Computed values

| Compound | Symmetry | Case | Functional | Remark | Computed electronic band gap [eV] | measured |
|---|---|---|---|---|---|---|
| antimony(V) chloride (SbCl5) | P6_3/mmc, #194 | at 1 GPa | DD-RSH-CAM | - | 4.6 | - |
| KTlMnSnI6 | R3, #146 | on the lattice of TlAgMnSnI6 | HSE06 | - | 2.1 | - |
| SnGeO3 | R-3, #148 | +1% uniaxial strain along [11-20] | HSE06 | - | 2.8 | - |
| YBa2Au3O6 | P4/mmm | - | PBEsol | - | 0.0 | - |
| elemental selenium (Se) | R-3m, #166 | at 2 GPa | vdW-DF2 | - | 0.0 | Se (grey (trigonal), P3121) at ambient pressure: band gap = 1.8 eV |
| Pd5ZnSb | P4/mmm, #123 | - | HSE06 | - | 0.0 | - |
| Be8HfZr3 | Fmmm, #69 | - | HISS | - | 0.0 | - |
| AgNa2AsS4 | Pmn2_1, #31 | - | HSE06 | - | 2.7 | - |
| RuMo4Ni | P3m1, #156 | at 10 GPa | vdW-DF-cx | - | 0.0 | - |
| WOBr4 | I4 | - | HSE06 | - | 1.8 | - |
| TiSiC2 | P-4m2, #115 | - | r2SCAN | - | 0.8 | - |
| InTaO4 | C2 | - | LC-ωPBE | doubtful: the run may have ended in a false, metastable or unconverged electronic or spin state | 10.1 | - |
| Ca2ScBiO6 | Fm-3m, #225 | - | GW (G0W0@r2SCAN) | - | 4.6 | - |
| Sc2N3 | P-3m1, #164 | on the lattice of U2N3 | r2SCAN | - | 0.0 | - |
| KCNS | Pbcm | - | PBEsol | - | 3.9 | - |
| gamma-selenious anhydride | - | +1.8% shear strain between [001] and [100] | HSE06+D3(BJ) | - | 5.1 | - |
| 2H delafossite YCuO2 | - | -3% biaxial strain in the (0001) plane | PBEsol | - | 2.7 | unstrained YCuO2 (phase not stated): optical gap = 3.5 eV |
| MoClI3 | P6_3mc, #186 | on the lattice of HfClI3 | rev-vdW-DF2 | - | 0.5 | - |
| Rb2Li2ZrSe4 | C222, #21 | on the lattice of Rb2Li2ZrTe4 | HSE06 | - | 3.3 | - |
| IrCo2CuGa4 | R-3m | - | HSE06 | - | 0.0 | - |
| MgSnO2 | Imma, #74 | - | r2SCAN+D3(BJ) | - | 2.0 | - |
| W2TiSe6 | P-6m2, #187 | - | LAK | - | 0.0 | - |
| Ba6SSe3Te2 | C2/m, #12 | - | HSE06 | - | 2.5 | - |
| cupric molybdate (CuMoO4) | Cmcm, #63 | +1.6% uniaxial strain along [100] | GW (G0W0@HSE06) | - | 5.1 | - |
| Mg5Sn3 | P4/mmm | - | HSEsol | - | 0.0 | - |
| Cs2ZrClBr5 | I4mm, #107 | - | vdW-DF-cx | - | 2.6 | - |
| Ga5P2AsSb2 | I-4m2 | -1% biaxial strain in the (001) plane | MS-PBEl | - | 0.5 | - |
| Sc2Ti6N | Fm-3m | +3% uniaxial strain along [001], other dimensions held | optB86b-vdW | - | 0.0 | - |
| Ba2CaTe3 | P-3m1, #164 | - | HSE06 | - | 2.2 | - |
| Cs2CoSeSF | Cm, #8 | +2% uniaxial strain along [11-20], other dimensions held | PBEsol | - | 0.7 | - |
| barium platinate (BaPtO3) | P6_3/mmc, #194 | - | r2SCAN | - | 2.2 | - |
| Ti2Fe3Al | P4/mmm, #123 | - | LDA | - | 0.0 | - |